1. interstitial H in amorphous Ga2O3, 180-atom sample no. 3: HSE06 (relaxed in HSE06) + transition-state theory with r2SCAN prefactors (remark: a learned potential made the glass; the activation energy is too high, to judge by measurements) log D (base 10, D in cm²/s) at 100 °C with EF pinned at the CBM and trapping in the -1 charge state -14.3, log D (base 10, D in cm²/s) at 200 °C with EF pinned at the CBM and trapping in the -1 charge state -11.8, log D (base 10, D in cm²/s) at 300 °C with EF pinned at the CBM and trapping in the -1 charge state -10.2, log D (base 10, D in cm²/s) at 400 °C with EF pinned at the CBM and trapping in the -1 charge state -9.0
2. H_i in a-InGaZnO4 (quench rate 3 K/ps), averaged over samples: HSE06 + transition-state theory with r2SCAN prefactors (remark: a learned potential made the glass; the activation energy is too high, to judge by measurements) defect diffusivity at 100 °C in charge state +1, as log10(D in cm²/s) -17.4, defect diffusivity at 200 °C in charge state +1, as log10(D in cm²/s) -14.0